Simulation summary

formula; space group; theory; result
Be2SrNa2F8; R-3m; HSE06 hybrid DFT; "density 3.307 g cm⁻³; average nearest-neighbour interatomic distance 1.741 Å; cell length a 5.298 Å; unit-cell edge length c 18.82 Å; mean Na-site bond distance (CN = 10) 2.606 Å"
Mg2Ni10As3P; C2; GGA-PBEsol; ΔHf -0.3 eV/atom